{"formula": "Ti₆GaSb", "sg": "Pm3̄", "xc": "phonons alone in PBEsol, at 300 K", "mean free path of electrons at 300 K [nm]": 1.1}